At the HSE06 level, the vacancy-manganese pair (V_N–Mn_Ga) in wurtzite gallium(III) nitride (space group P63mc, hexagonal) (charge +1, spin 2, about Cs symmetry, nucleus: Ga with 4 N at 1.94 to 1.98 Å, 3.19 Å from the atom with the most spin, mean of 2 alike) (remark: the isotropic part lacks core polarization) shows an isotropic ⁶⁹Ga hyperfine coupling a of 16.9 MHz and an axial ⁶⁹Ga hyperfine coupling b (A∥ = a + 2b) of 1.19 MHz.